formula  symmetry  theory  atomic volume [Å3/atom]
cubic ReFe<sub>2</sub>In  Fm-3m  SevenNet-0 (machine-learned potential)  13.9
rhombohedral Cd<sub>3</sub>HgTe<sub>4</sub>  R3m  GGA-PBEsol  34.2
orthorhombic CrTiTaC<sub>3</sub>  Imm2  HISS  10.1
Sr3CaAu4P4  C2/m  PET-OMat-S (machine-learned potential)  23.0